Calculated properties

LAK on r2SCAN geometries predicts that an In atom (bonded to 6 O at 2.10 to 2.52 Å) in amorphous InGaZnO_x (In/Ga/Zn molar ratio 3/2/1) (defect-free, quenched sample 7) (remark: such values missed their lab check, which had only other elements; a learned potential made the glass; the sign means little, as η is near 1) has a ¹¹⁵In NQCC (C_Q) of -198 MHz.
binary-encounter-Bethe (BEB) theory on G0W0 levels//ωB97X-D3(BJ) gives gaseous CoH (name: cobalt monohydride) (remark: not checked against measurements) a peak value of the total electron ionisation cross-section Q_ion of 5.00 Å² and an electron energy at the ionization cross section maximum of 99 eV.
HSE06 predicts that Y at the Hf position adjacent to F at the O position (Y(Hf)–F(O)) in monoclinic HfO₂ [#14] (in its lowest form at each charge) (remark: the supercell may bias an open shell's anisotropy; not checked against measurements) has a ∂E^f/∂ε_biax, (001) plane, tensile ε > 0, q = -1, EF = VBM of -156 meV/% and a ∂E_form/∂ε for [100] uniaxial loading with free lateral relaxation, tensile strain positive, charge -1, Fermi energy at the VBM of -106 meV/%.
DD-PBE0 gives H in an interstitial position in amorphous In-Ga-Sn-Zn oxide (In:Ga:Sn:Zn = 2:1:1:2) (145-atom sample no. 3) (remark: a learned potential made the glass; not checked against measurements) an E_CBM − ε(+1/-1) for the lowest-energy site at each q (hydride only at q = -1) of -0.40 eV and a (+1/-1) charge transition level below the conduction band minimum, between the most stable site of each charge state of 0.00 eV.
r2SCAN gives an excess chlorine atom in a-Al₆₀Ti₄₀ (mean over cells, most stable site half filled in equilibrium with ideal Cl2 gas) (remark: not checked against measurements; a site's energy may be too low, if the glass itself settled; a most stable site has a host atom moved to another place, and a lower one may have been missed; the glass itself settled at a site, which makes this unsure; a learned potential made the glass) a common logarithm of the gas pressure p (bar) at 25 °C of -14.5, a common logarithm of the gas pressure p (bar) at 100 °C of -9.7 and a common logarithm of the gas pressure p (bar) at 400 °C of -1.4.
DD-PBE0 on HSE06 geometries predicts that an O vacancy adjacent to Mg at the Ti position (V(O)–Mg(Ti)) in rutile (TiO₂) (charge -1, spin 1/2, about C1 symmetry, nucleus: O with 3 Ti at 1.88 to 2.04 Å, 2.04 Å from the atom with the most spin, mean of 2 alike) has an isotropic hyperfine parameter a for ¹⁷O of 4.72 MHz, a ¹⁷O anisotropic hfi parameter (A∥ − a)/2 of -2.18 MHz and a net spin within the atom's Voronoi cell of 0.013 electrons.
HSE06 predicts that an interface-adjacent O vacancy for o-HfO₂(100) on a-SiO₂ (4.5 Å into the orthorhombic HfO2 from interface 1, at a site bonded to 3 Hf, Fermi level at the VBM of orthorhombic HfO2, against O2 molecules) (remark: one site in one model; not checked against measurements) has a defect formation energy in charge state +1 of 2.36 eV, a defect formation energy in charge state 0 of 6.58 eV, a defect formation energy in charge state -1 of 12.08 eV and a defect formation energy in charge state -2 of 17.26 eV.
r2SCAN+rVV10//rev-vdW-DF2 predicts that CH₃ on the Rh(211) surface at a hexafluoroacetylacetonate precoverage of 1.7 nm⁻² (1.78 nm² cell, hfac: hexafluoroacetylacetonate) (remark: the same calculation in rev-vdW-DF2 missed its lab check on clean surfaces; the layer has a lower arrangement that the search missed; the search may have missed a lower arrangement of the layer; the slab's lower magnetic state isn't used) has a ΔE_ads (negative for stable adsorption) of -2.44 eV.
ωB97X-D3(BJ) predicts that gaseous Cu(dmae)2⁺ (singlet, cation of: bis(2-dimethylaminoethoxo)copper) has an E_ZPE of 8.058 eV.
r2SCAN gives cleavage along a (111) plane doped with P at Si sites in Si [#227] (7.8 P per nm² or 1 per primitive cell of the plane, neutral cell, cut between atomic planes 2.36 Å apart) a rigid decohesion energy at an opening of 2.2 Å of 1.396 J m-2 and an energy per unit area to pull the two halves far apart without relaxation of 1.447 J m-2.
DD-PBE0 on HSE06 geometries gives F at the O position adjacent to F at the O position (F(O)–F(O)) in Si₂N₂O [#36] (charge -1, spin 1/2, about Cs symmetry, nucleus: F with 2 Si at 1.91 to 1.92 Å, part of the defect, 1.91 Å from the atom with the most spin) (remark: this charge is never the stable one) a Fermi contact hyperfine constant for ¹⁹F of 485 MHz, a ¹⁹F axial hyperfine parameter (A∥ − a_iso)/2 of 146 MHz and a net spin within the atom's Voronoi cell of 0.087 electrons.
B3LYP-D4/C-PCM gives the first intermediate in the aqueous cleavage of the Si-Ge bond of Si(GeH3)(OH)2-GeH3 (a cluster model of SiGe) by HF2⁻ (4 further explicit waters, etchant at 1 mol/L, associative path; at this point: adduct) a silicon–germanium separation along the bond to the leaving group of 2.492 Å, a new-bond length d(Si–F) of 1.795 Å and an angle between the newly bound group and the leaving group at the reaction center of 177 degrees.
CCSD(T) with measured sublimation enthalpies and rev-vdW-DF2's formation energy of the solid predicts that the reaction Ni(Me-amd)2(g) + 1/3 Si3H8(g) → NiSi(s) + 2 CH3NC(CH3)NCH2(g) + 7/3 H2(g) (Me-amd: N,N'-dimethylacetamidinate) has a ΔH_298K for the reaction of 0.46 eV.
PBEsol on HSE06 geometries predicts that a H interstitial adjacent to Cl at the O position (Hᵢ–Cl(O)) in monoclinic ZrO₂ [#14] (charge -1, spin 1/2, on the O site with 3 Zr at a mean 2.09 Å, about C1 symmetry, nucleus: Zr with 6 O at 2.04 to 2.38 Å, 1 H at 2.11 Å and 1 Cl at 2.73 Å, 3.56 Å from the atom with the most spin) has a net spin within the atom's Voronoi cell of 0.034 electrons.
HISS gives an O vacancy adjacent to Sn at the In position (V(O)–Sn(In)) in bixbyite In₂O₃ (on the In site with 6 O neighbours at a mean 2.19 Å, net spin 0 μB at charge +3 and 1 μB at charge +2) (remark: one charge is never the lowest (negative U); the pair isn't bound at some charges; from an extrapolated curve; such values missed their lab check) a lattice relaxation energy in charge state +2, starting from the relaxed structure of charge state +3 of 0.58 eV and a Huang–Rhys factor in charge state +2, starting from the geometry of charge state +3 of 19.
r2SCAN+rVV10 + transition-state theory with a kT/h prefactor predicts that a dangling bond of N3≡Ga• type near the SiO₂ interface with both polar faces of GaN (0.7 Å into the GaN from interface 1, the Ga face, (0001), of GaN against SiO2, total charge 0, reaction: Ga• + NH3 → Ga-NH2 + H) (remark: one path at one site in one model; the released atom ends up bonded, not free; only one step of a longer route, starting from an intermediate; not checked against measurements) has a log10 of the ZPE-corrected forward rate constant in s⁻¹ at 125 °C of -2.4, a log10 of the ZPE-corrected forward rate constant in s⁻¹ at 400 °C of 4.1, a log10 of the ZPE-corrected reverse rate constant in s⁻¹ at 125 °C of 9.6 and a log10 of the ZPE-corrected reverse rate constant in s⁻¹ at 400 °C of 11.2.
LC-ωPBE-D3(BJ)/SMD//B3LYP-D4 gives the aqueous oxidation of the Si-P bond of SiH2(OH)-PH2 (a cluster model of phosphorus-doped silicon) by H2O2 with HCl (3 further explicit waters, etchant at 1 mol/L, its parts already together, an alternative to the lowest path found, multistep oxidation) (remark: this method missed its lab check) an effective activation Gibbs energy at 25 °C (maximum rise above the lowest preceding minimum, reactants included) of 115.6 kJ/mol.
RPBE//rev-vdW-DF2 predicts that SiClF₃* → SiF₃* + Cl* on Si-terminated HfSi(210) (b < c < a) (remark: the reactant is unbound in this method, so this means little) has an activation energy from the adsorbed reactant of 0.39 eV.
PBE0-D3(BJ) on r2SCAN+rVV10 geometries predicts that one Cl2 molecule in organosilicate glass (SiCOH) with one methyl group to each Si (modelled as Si22C22O33H66) (remark: not checked against measurements; the glass is a bond-switching model; for the intact gas, which may also react with the glass; in some cells what the saddle joins is unconfirmed, or the barrier is only a lower bound for its path, or a lower path may be missing, or one of the path's saddles is unconfirmed, so the barrier may be too low, or the top is approximate, as no saddle converged) has a median activation energy of permeability for 5 model cells (peak of the lowest-barrier path across the glass, gas-phase reference) of 0.51 eV and an energy barrier for diffusion along the easiest path through the glass (highest point minus lowest-energy site, median of 5 supercells) of 0.89 eV.
r2SCAN molecular dynamics gives the N primary knock-on atom (PKA) in BN (hexagonal BN structure, bonded to 3 B, 192-atom cell at 0 K, at r2SCAN+rVV10's lattice, kicked along [-0.1 -0.52 0.62 1], 77° from pointing at a bonded neighbour, on a line that passes 1.2 Å from the B atom 3.0 Å ahead) (remark: not checked against measurements; from the kinematics of one head-on collision with a free atom) a kinematic threshold energy Eth of incident H ions for any lasting lattice damage of 94.6 eV, a kinematic threshold energy Eth of incident He ions for any lasting lattice damage of 34.3 eV, a kinematic threshold energy Eth of incident B ions for any lasting lattice damage of 24.1 eV, a kinematic threshold energy Eth of incident F ions for any lasting lattice damage of 24.3 eV, a kinematic threshold energy Eth of incident Ar ions for any lasting lattice damage of 30.8 eV and a kinematic threshold energy Eth of incident As ions for any lasting lattice damage of 44.6 eV.
RPBE on r2SCAN geometries gives dissolved Ta in VN [P-6m2] (rich limits set by the pure elements or spontaneous vacancies, ignoring other compounds) (remark: not checked against measurements; this route is in doubt) an activation energy for interstitial diffusion at equilibrium under V-rich conditions, referenced to the most stable site of 12.06 eV and an activation energy for interstitial diffusion at equilibrium under N-rich conditions, referenced to the most stable site of 14.01 eV.
HSE06 on r2SCAN geometries gives an O atom (bonded to 3 In and 1 Ga; to 3 In without the defect; 2.99 Å from the defect) at interstitial H (charge -1; as H on metal; nearest metals Zn at 1.6 Å, Ga at 1.8 Å, Ga at 2.6 Å, Ga at 3.2 Å and In at 3.2 Å) in amorphous InGaZnO_x (In/Ga/Zn molar ratio 1/2/1) (remark: such values missed their lab check; a learned potential made the glass; usually not the lowest form at this charge; includes a lasting rearrangement of the glass) a ¹⁷O quadrupole coupling C_Q (eQV_zz/h) of 2.05 MHz.
HSE06-D3(BJ)//r2SCAN+rVV10 with a ωB97M-V cluster correction gives the etch step (*O)3SiF + HCl(g) → (*O)2SiClF + *OH (HCl breaking the Si-O back bond; once the site has reacted with 1 HF) on bare α-quartz SiO2(0001), closed by siloxane bridges (1.44 nm² cell) (remark: r2SCAN+rVV10 missed its lab check on barriers) an intrinsic activation barrier (referenced to the adsorbed reactants) of 1.49 eV, an energy of the transition state with respect to the infinitely separated reactants of 1.26 eV, a reverse barrier of 0.44 eV and an overall Ea (max. rise from any state to a later state) of 1.49 eV.
PBEsol ΔSCF on r2SCAN+rVV10 geometries predicts that an O atom (bonded to Mo) of intact adsorbed MoO2Cl2 on clean Si₀.₅Ge₀.₅(100)-p(2×2) with buckled dimers (coverage 0.82 per nm²) (remark: not checked against measurements; one random arrangement of the alloy; at best metastable, as a reacted form is lower; less sure, as electrons probably drifted into a level that the hole pulls down) has an O 1s core-level shift (CLS) from the line of O bound to Mo in gas-phase MoO₂Cl₂ of -2.47 eV.
HSE06 predicts that Mn on Ti's site in rhombohedral BaTiO3 [R3m] (remark: less sure for a partly filled d or f shell; a charge may not be stable; the host's gap is unsure; this method missed its lab check) has a charge-state transition level (+1/+2) referenced to the VBM of 0.45 eV, a charge-state transition level (+1/+2) under the CBM of 3.71 eV, a charge-state transition level (0/+1) referenced to the VBM of 0.62 eV and a charge-state transition level (0/+1) under the CBM of 3.54 eV.
PBEsol ΔSCF on r2SCAN+rVV10 geometries predicts that an O atom (in a molecule with no bond to the surface; bonded to H and O; donating an H bond to O; one of 2 alike) of intact adsorbed H2O2 on amorphous InGaZnO₄ surface with OH at an areal density of 6.9 nm⁻² (coverage 0.86 per nm²) (remark: not checked against measurements; one small patch, and a learned potential made the glass; the surface is metastable, as it has a lower form; less sure, as electrons probably drifted into a level that the hole pulls down) has a chemical shift ΔEb of the O 1s photoelectron line, referred to O attached to H and a second O in gas-phase H₂O₂ of -3.19 eV.
r2SCAN predicts that an In atom (bonded to 6 O; 3.49 Å from the defect) at an O vacancy (charge +2; the missing O was bonded to 2 In and 2 Zn; nearest metals In at 2.1 Å, In at 2.2 Å, Zn at 2.4 Å, Zn at 2.7 Å and Zn at 3.3 Å) in amorphous InZnO_x (In/Zn = 1/1) (remark: not checked against measurements; a learned potential made the glass; without the cell's charged background, about 0.2 eV higher per unit of positive charge; with the core hole its sign may differ) has an initial-state In 1s core-level shift (CLS) from the mean In binding energy in the defect-free film of -0.45 eV and a change in the atom's initial-state In 1s binding energy on introducing the defect of -0.16 eV.
DD-r2SCAN gives Sb on Y's site in cubic Y2O3 [Ia-3] (in its lowest form at each charge) (remark: its two charges lie on unlike sites or axes; not checked against measurements) a charge-state transition level (-2/0) referenced to the VBM of 5.23 eV, a pressure coefficient of the energy separation from the VBM up to the (0/-2) level of 38 meV/GPa and a ∂(E_CBM − ε(0/-2))/∂P of -9 meV/GPa.
r2SCAN gives Cu at the Si position (Cu(Si)) in TiSi [#62] (remark: not checked against measurements) a solution energy of Cu relative to bulk Cu and bulk Si of 1.28 eV.
r2SCAN predicts that a V_O carrying 2 extra F atoms near the SiO₂ interface with the polar faces of Al₀.₂₅Ga₀.₇₅N (1.0 Å into the amorphous SiO2 from interface 1, the metal face, (0001), of Al0.25Ga0.75N against SiO2) (remark: one site in one model; shallow levels aren't counted) has a stable charge state across the Al₀.₂₅Ga₀.₇₅N band gap of 0.00 e.
DD-PBE0 on HSE06 geometries predicts that a Ga vacancy adjacent to antisite As on the Ga sublattice (V(Ga)–As(Ga)) in GaAs (charge -2, spin 1/2, about Cs symmetry, nucleus: Ga with 4 As at 2.45 to 2.46 Å, 10.23 Å from the atom with the most spin, mean of 2 alike) has a net spin within the atom's Voronoi cell of 0.008 electrons.
r2SCAN gives α-phase Ga₂O₃ (space group R-3c) with 6.25% of the Ga atoms replaced by Zr (2.6×10²¹ cm⁻³) (periodic array of neutral dopants, at the undoped r2SCAN lattice, site symmetry 3) (remark: not checked against measurements) an average first-shell distance around zirconium of 2.078 Å, a shortest nearest-neighbour bond length at the zirconium atom of 1.998 Å, a length of the longest bond between zirconium and its nearest neighbours of 2.158 Å, a Zr offset from the regular lattice position of 0.06 Å and a mean undoped-host bond length at the substitution site of 1.999 Å.